At the r²SCAN level, Mg$_{2}$ZrZn in Pmmm shows an imaginary dielectric function ε$_{2}$ (interband only) at 3 eV of 11 and an imaginary dielectric function ε$_{2}$ (interband only) at 5 eV of 10.